Calculated properties

hexagonal Y₂Zn₃Si in No. 191 by r2SCAN+rVV10 → magnetic moment 0.00 μB per atom
tetragonal TaW₂C in No. 139 by r2SCANh → computed band gap 0.00 eV
orthorhombic Nd₂TcN₃ in No. 71 by r2SCAN+rVV10 → density 8.12 g/cm³, energy above competing phases 19 meV/atom, states at Fermi level 0.21 per eV per atom
trigonal La₂RuI₂ in No. 164 by r2SCAN+rVV10 → density 6.09 g/cm³, cohesive energy 4.61 eV/atom